Formula  Space group  Functional  Result
FeCu$_{3}$Al$_{6}$  P3m1  r²SCAN  highest spin moment in any atom-centred sphere 1.16 μB
AmSb3O9  Cmcm  r²SCAN  volume per atom 13.0 Å3/atom
KY2MnO5  Immm  r2SCAN+U  m$_{e}$* 1.00 m_e
TlYZnSe$_{3}$  Cmcm  r2SCAN+rVV10  E above hull 31 meV per atom; E$_{coh}$ per atom 4.06 eV atom⁻¹; volumetric mass density 6.22 g cm⁻³; DFT+SOC formation energy -1.290 eV atom⁻¹